## TaZrCrRu [No. 99]
rev-vdW-DF2 results
density of states within about 0.2 eV of the Fermi level: 0.715 states/eV per atom
mean Fermi velocity: 3.879 10⁵ m/s
spin polarisation near the Fermi level: -15.95 %
largest spin moment on one atom: 0.660 μB

## Na2LaBiS4 [P2/m]
PBEsol results
shear modulus (Hill average): 24.76 GPa
Young's modulus (Hill average): 62.14 GPa
highest zone-centre vibration of the computed cell: 258.6 cm⁻¹
Poisson's ratio (Hill average): 0.255
longitudinal speed of sound in a polycrystal: 4.094 km/s
transverse speed of sound in a polycrystal: 2.348 km/s